At the vdW-DF3-opt2 level, PbPtSe (space group P213) shows a formation enthalpy of -0.35 eV per atom.
At the r2SCAN+D4 level, Bi3AsS3 (space group P21/m) shows a formation enthalpy of -0.27 eV per atom.
According to r2SCAN meta-GGA, spinel Lu2MnSe4 has a formation enthalpy of -1.76 eV per atom.
At the r2SCAN meta-GGA level, ordered Hf0.5Ti1.5N (space group Amm2) shows a formation enthalpy of -1.41 eV per atom.
According to r2SCAN+rVV10, Y4P3S (space group I4/mmm) has a formation enthalpy of -2.06 eV per atom.
At the r2SCAN meta-GGA level, Mn2GaPaO6 (space group R3) shows a formation enthalpy of -2.55 eV per atom.
According to HSE06 hybrid DFT, LiInSnO4 (space group Imma) has a formation enthalpy of -1.75 eV per atom.
At the r2SCAN meta-GGA level, AgHgS (space group C2/m) shows a formation enthalpy of -0.16 eV per atom.